Computed values

Task: estimate the MACE-MPA-0+D3(BJ) (machine-learned potential) result for As2BaHfO8 (space group No. 164).
Answer: volume 16.5 Å³ per atom